We ran HISS on a-HfO₂/a-InGaZnO₄ interface with a nearby oxygen vacancy (5.1 Å from interface 1 in a-InGaZnO₄, coordinated by 2 Ga, 1 In and 1 Zn) (remark: one site in one model; a metastable level in HSE06; the glass itself may hold the carrier; the same calculation in HSE06 missed its lab check) and found that its transition level above valence band of amorphous InGaZnO4 (+1/0) is 2.84 eV.
When V_O+NH near the interface of amorphous SiO₂ on amorphous InGaZnO₄ (5.6 angstroms inside the SiO₂ (amorphous) from interface 1) is calculated with TASK (remark: one site in one model; the same calculation in HSE06 missed its lab check), the transition level above valence band of amorphous InGaZnO4 (+1/0) is 0.31 eV.